Computed values

With HSE06, we obtain for the Ti_Hf defect (next to 3 C and 3 N) in Hf3Zr2C2N3 in C2/m, #12 (1 of 9 replaced) a density of states within about 0.4 eV of the Fermi level of 0.187 states/eV per atom.
With OFR2, we obtain for Rh substituting for Si in TaSi2 in P3112 (1 in 18) a density of states within about 0.4 eV of the Fermi level of 0.357 states/eV per atom.
With r2SCAN, we obtain for a sheet of TaSn2S4Se2 a density of states within about 0.4 eV of the Fermi level of 0.245 states/eV per atom.
With LDA, we obtain for NbTaSi3C5 in P3m1, #156 a density of states within about 0.4 eV of the Fermi level of 0.275 states/eV per atom.
Calculations on Ag substituting for Ge in Cu2GeS3 in Imm2 (1 in 5) with PBEsol yield a density of states within about 0.4 eV of the Fermi level of 0.326 states/eV per atom.
With AM05, we obtain for MoAl5 in P6322, #182 a density of states within about 0.4 eV of the Fermi level of 0.203 states/eV per atom.
With PBEsol, we obtain for the Mn_Mo defect in Cr3Si-type Mo3Sn (1 of 24 replaced) a density of states within about 0.4 eV of the Fermi level of 0.617 states/eV per atom, a spin polarisation near the Fermi level of 4.37 % and a largest spin moment on one atom of 2.231 μB.
Calculations on BaMgInGa3 in P3m1, #156 with optB86b-vdW yield a density of states within about 0.4 eV of the Fermi level of 0.491 states/eV per atom.
With r2SCAN+SOC, we obtain for the V_N^0 defect (site 1 of 2) in Hf8C2N3 in C2/m, #12 (26-atom supercell) a density of states within about 0.4 eV of the Fermi level of 0.464 states/eV per atom.
With PBEsol, we obtain for MgRh2PtB in P4/mmm, #123 a density of states within about 0.4 eV of the Fermi level of 0.628 states/eV per atom.
Calculations on the Nb_Ta^0 defect (site 3 of 3) in TiTa3Nb2C3 in P3m1, #156 (36-atom supercell) with HSE12 yield a density of states within about 0.4 eV of the Fermi level of 0.293 states/eV per atom.
With WC, we obtain for Ge substituting for Ga in VFeCoGa in F-43m (25% Ge) a density of states within about 0.4 eV of the Fermi level of 0.828 states/eV per atom, a spin polarisation near the Fermi level of 51.95 %, a net spin moment of the cell of 4.89 μB and a largest spin moment on one atom of 0.688 μB.
Calculations on the V_Ru^0 defect (site 1 of 3) in Ru5Rh in P-6m2, #187 (54-atom supercell) with HSE06 yield a density of states within about 0.4 eV of the Fermi level of 0.713 states/eV per atom.
Calculations on the In_Si defect in α-iron disilicide (1 of 16 replaced) with HSE06 yield a density of states within about 0.4 eV of the Fermi level of 0.082 states/eV per atom.
Calculations on the Au_Ir defect (site 2 of 2) in TiCrIr6 in P-6m2, #187 (1 of 18 replaced) with r2SCAN+rVV10 yield a density of states within about 0.4 eV of the Fermi level of 0.577 states/eV per atom.
Calculations on As substituting for S (site 2 of 7) in TiSn3S7Te in P3m1 (1 in 21) with r2SCAN+D3(BJ) yield a density of states within about 0.4 eV of the Fermi level of 0.294 states/eV per atom.
Calculations on the W_Cr defect (site 1 of 2) in Cr2HfZrN4 in R3m, #160 (1 of 8 replaced) with r2SCAN yield a density of states within about 0.4 eV of the Fermi level of 0.290 states/eV per atom, a spin polarisation near the Fermi level of 8.39 %, a net spin moment of the cell of 17.29 μB and a largest spin moment on one atom of 2.517 μB.
Calculations on the Al_B defect in AlB2-type niobium diboride in P6/mmm, #191 (x_Al = 6.25%) with BEEF-vdW yield a density of states within about 0.4 eV of the Fermi level of 0.337 states/eV per atom.
Calculations on a neutral Pd vacancy in Sc2PdCu in Fm-3m (32-atom cell) with HSE12 yield a density of states within about 0.4 eV of the Fermi level of 0.505 states/eV per atom.
Calculations on NbMo11Al4 in I-42m, #121 with HSE12s yield a density of states within about 0.4 eV of the Fermi level of 0.337 states/eV per atom.
Calculations on Zr2Zn3Al3 in Pmmm, #47 with HSE06 yield a density of states within about 0.4 eV of the Fermi level of 0.242 states/eV per atom.
With r2SCAN+D3(BJ)-ATM, we obtain for Zr4InSiC2 in P-6m2, #187 a density of states within about 0.4 eV of the Fermi level of 0.341 states/eV per atom.
With BEEF-vdW, we obtain for Co substituting for Pt in RuPt2Al4 in R-3m (1 in 8) a density of states within about 0.4 eV of the Fermi level of 0.378 states/eV per atom.
With r2SCAN+rVV10, we obtain for the V_Mg^0 defect (next to 12 Co and 4 Mg) in Mg3HfCo8 in P3m1, #156 (36-atom supercell) a density of states within about 0.4 eV of the Fermi level of 0.792 states/eV per atom, a spin polarisation near the Fermi level of -54.66 % and a largest spin moment on one atom of 1.884 μB.
Calculations on the V_Zn^0 defect (next to 4 Rh, 3 Si and 4 Zn) in MgRh2Zn3Si2 in P3m1, #156 (32-atom supercell) with HSE12s yield a density of states within about 0.4 eV of the Fermi level of 0.263 states/eV per atom.
With AM05, we obtain for the V_Ge^0 defect in YbRu2Ge2 in I4/mmm, #139 (25-atom supercell) (remark: doubtful) a density of states within about 0.4 eV of the Fermi level of 0.635 states/eV per atom.
Calculations on the Cd_Zn defect (next to 2 Ga and 1 Zn) in Ba3Zn4Ga2 in C2/m, #12 (1 of 12 replaced) with PBEsol yield a density of states within about 0.4 eV of the Fermi level of 0.818 states/eV per atom.
Calculations on the Pd_Mg^0 defect (next to 2 Ca, 9 Mg and 1 Pd) in CaMg11Pd in P-1, #2 (26-atom supercell) with PBEsol yield a density of states within about 0.4 eV of the Fermi level of 0.484 states/eV per atom.
Calculations on a neutral C vacancy in Mn4AuC2As in P-6m2 (32-atom cell) with HISS yield a density of states within about 0.4 eV of the Fermi level of 0.343 states/eV per atom, a spin polarisation near the Fermi level of -14.74 %, a net spin moment of the cell of 53.48 μB and a largest spin moment on one atom of 3.701 μB.
With r2SCAN, we obtain for Ni3AuC in R-3m a density of states within about 0.4 eV of the Fermi level of 0.856 states/eV per atom, a spin polarisation near the Fermi level of -15.91 % and a largest spin moment on one atom of 0.286 μB.
With r2SCAN+SOC, we obtain for the Mg_Ti defect in TiW7 in Im-3m, #229 (1 of 4 replaced) a density of states within about 0.4 eV of the Fermi level of 0.510 states/eV per atom.
Calculations on technetium(III) bromide in Pmmn, #59 with MGGAC yield a density of states within about 0.4 eV of the Fermi level of 0.847 states/eV per atom.